Computed values

Task: estimate the r2SCAN result for CoBaS₂ (P2₁/m, no. 11).
Answer: magnetization M 0.00 μ_B/atom

Task: estimate the r2SCAN result for antiperovskite Mn4N (Pm-3m).
Answer: magnetization M 1.17 μ_B/atom
Experiment gives it a saturation moment per atom of 0.2 μB (0 K).

Q: What does r2SCAN give for MoLi₄O₅ (I4, no. 79)?
A: The magnetization M is 0.00 μ_B/atom.

Task: estimate the r2SCAN result for Rh₃Ca₂As (R3̄m, no. 166).
Answer: magnetization M 0.00 μ_B/atom

Q: What does r2SCAN+U give for V2OF5 (C2) (remark: the magnetic order is undecided)?
A: The magnetization M is 0.38 μ_B/atom.

Task: estimate the r2SCAN result for Co₂MgCaH₆ (P4/mmm, no. 123).
Answer: magnetization M 0.00 μ_B/atom

Q: What does r2SCAN give for Al₅Ir₂Ce (Immm, no. 71)?
A: The magnetization M is 0.00 μ_B/atom.

Task: estimate the r2SCAN result for Sr4ZnBeIr2O12 (P-1).
Answer: magnetization M 0.00 μ_B/atom

Q: What does r2SCANh give for CaLiP₇ (P2₁2₁2₁, no. 19)?
A: The magnetization M is 0.00 μ_B/atom.

Task: estimate the HSEsol result for AuSrF (P4/nmm, no. 129).
Answer: magnetization M 0.00 μ_B/atom

Task: estimate the r2SCAN result for AlMn₆YGe₅ (P6̄m2, no. 187).
Answer: magnetization M 0.00 μ_B/atom

Task: estimate the r2SCAN+rVV10 result for NH₄CoF₃ (I4/mcm, no. 140).
Answer: magnetization M 0.00 μ_B/atom